First-principles data

La2NTe (space group P4/nmm) / HSE06 hybrid DFT (remark: doubtful: it includes the strain energy of another functional's geometry) / ΔH_f -1.7 eV/atom
Nb8Co12GaSiGe2 (space group P3m1) / PET-OMat-S (machine-learned potential) / ΔH_f -0.3 eV/atom
Rb2ZrBrCl5 (space group I4mm) / HSE06 hybrid DFT / ΔH_f -2.1 eV/atom
La3CuGeS7 (space group P63) / HSE06 hybrid DFT / ΔH_f -1.8 eV/atom